Calculated properties

Crystal, Space group, Theory, Result
Na2AgCdBr6, P1, r²SCAN+rVV10, cell volume per atom 28 Å³/atom
trigonal Ba3Mg2Au4Zn2, P-3m1, r2SCAN, imaginary part of the dielectric constant due to interband transitions at 3 eV 3.8; imaginary part of the dielectric constant due to interband transitions at 5 eV 5.1
rhombohedral LaNiZn2, R3m, r2SCAN, average atomic basin volume of lanthanum from Bader analysis 24.7 Å³; average atomic basin volume of nickel from Bader analysis 17.6 Å³; average atomic basin volume of zinc from Bader analysis 18.0 Å³
tetragonal ScFeBC, P4/nmm, r2SCAN, real part ε_1 of the complex permittivity for 633 nm light 3.2; imaginary part of the relative permittivity at 633 nm 17
monoclinic BaCo2(PO4)2, P2_1/c, r²SCAN+U, stiffness matrix element C11 84.5 GPa; stiffness matrix element C12 40.6 GPa; stiffness matrix element C13 51.7 GPa; stiffness matrix element C22 99.2 GPa; stiffness matrix element C23 52.5 GPa; stiffness matrix element C33 144 GPa
orthorhombic CaO3, Aea2, r2SCAN, energy separation between the two highest valence bands 0.48 eV
monoclinic Ag3PuI2Cl6, C2/m, r²SCAN+U, mean atoms-in-molecules (AIM) charge on Ag 0.59 e; mean atoms-in-molecules (AIM) charge on Pu 2.28 e; mean atoms-in-molecules (AIM) charge on I -0.21 e; mean atoms-in-molecules (AIM) charge on Cl -0.60 e
cubic Np2C3, I-43d, r2SCAN, main component V_zz of the EFG tensor at C -2.65 ×10²¹ V/m²; (V_xx − V_yy)/V_zz at the C site 0.51